Task: estimate the DFT-PBEsol result for cation-codoped polar orthorhombic Hf$_{0.5}$Zr$_{0.5}$O$_{2}$ containing Ca (3.12% of cation sites) and W (3.12% of cation sites) (stress-free, one quasi-random Hf15Zr15CaWO64 cell, single domain, axis 1 the long one and 3 along the polarization as counted from fluorite) (remark: not checked against measurements).
Answer: elastic constant C11 348 GPa, elastic constant C22 373 GPa, elastic constant C33 360 GPa, elastic constant C23 124 GPa, elastic constant C13 105 GPa and elastic constant C12 137 GPa

Task: estimate the DFT-PBEsol result for cation-codoped polar orthorhombic HfO$_{2}$ containing Ca (3.12% of cation sites) and W (3.12% of cation sites) (stress-free, one quasi-random Hf30CaWO64 cell, single domain, axis 1 the long one and 3 along the polarization as counted from fluorite) (remark: not checked against measurements).
Answer: elastic constant C11 363 GPa, elastic constant C22 384 GPa, elastic constant C33 373 GPa, elastic constant C23 127 GPa, elastic constant C13 110 GPa and elastic constant C12 142 GPa

Task: estimate the DFT-r2SCAN result for polar orthorhombic ZrO$_{2}$ (space group Pca2_1) with 3.12% of the cations replaced by Y and 1.56% of the anions replaced by H (stress-free, one quasi-random Zr31YO63H cell, single domain, axis 1 the long one and 3 along the polarization as counted from fluorite) (remark: not checked against measurements).
Answer: elastic constant C11 349 GPa, elastic constant C22 382 GPa, elastic constant C33 376 GPa, elastic constant C23 126 GPa, elastic constant C13 102 GPa and elastic constant C12 135 GPa

Task: estimate the r²SCAN+rVV10 result for cation-codoped polar orthorhombic Hf$_{0.5}$Zr$_{0.5}$O$_{2}$ containing La (6.25% of cation sites) and Ta (6.25% of cation sites) ((001) film at +2% biaxial strain, one quasi-random Hf14Zr14La2Ta2O64 cell, single domain, axis 1 the long one and 3 along the polarization as counted from fluorite) (remark: not checked against measurements).
Answer: elastic constant C11 179 GPa, elastic constant C22 344 GPa, elastic constant C33 333 GPa, elastic constant C23 103 GPa, elastic constant C13 48 GPa and elastic constant C12 48 GPa

Q: What does r²SCAN+rVV10 give for polar orthorhombic (Pca21) HfO2 with Y on 12.5% of the cation sites, Ge on 6.25% of the cation sites and compensating vacancies on 3.12% of the O sites (stress-free, one quasi-random Hf26Y4Ge2O62 cell, single domain, axis 1 the long one and 3 along the polarization as counted from fluorite) (remark: not checked against measurements)?
A: The elastic constant C11 is 342 GPa, the elastic constant C22 is 377 GPa, the elastic constant C33 is 366 GPa, the elastic constant C23 is 121 GPa, the elastic constant C13 is 103 GPa and the elastic constant C12 is 130 GPa.

Q: What does DFT-PBEsol give for ZrO$_{2}$:Na (Pca2₁, 6.25% cation-site substitution, 4.69% of O sites vacant for charge balance) (stress-free, one quasi-random Zr30Na2O61 cell, single domain, axis 1 the long one and 3 along the polarization as counted from fluorite) (remark: not checked against measurements)?
A: The elastic constant C11 is 316 GPa, the elastic constant C22 is 326 GPa, the elastic constant C33 is 336 GPa, the elastic constant C23 is 117 GPa, the elastic constant C13 is 104 GPa and the elastic constant C12 is 127 GPa.

Task: estimate the DFT (LDA) result for polar orthorhombic (Pca21) HfO2 with Si on 6.25% of the cation sites and Ti on 6.25% of the cation sites (stress-free, one quasi-random Hf28Si2Ti2O64 cell, single domain, axis 1 the long one and 3 along the polarization as counted from fluorite) (remark: not checked against measurements; the polar phase is strongly distorted).
Answer: elastic constant C11 269 GPa, elastic constant C22 400 GPa, elastic constant C33 374 GPa, elastic constant C23 144 GPa, elastic constant C13 74 GPa and elastic constant C12 129 GPa

Q: What does DFT-HSE06 give for polar orthorhombic HfO$_{2}$ (space group Pca2_1) with 12.5% of the cations replaced by V and 6.25% of the anions replaced by N (stress-free, one quasi-random Hf28V4O60N4 cell, single domain, axis 1 the long one and 3 along the polarization as counted from fluorite) (remark: not checked against measurements)?
A: The elastic constant C11 is 197 GPa, the elastic constant C22 is 380 GPa, the elastic constant C33 is 342 GPa, the elastic constant C23 is 129 GPa, the elastic constant C13 is 33 GPa and the elastic constant C12 is 106 GPa.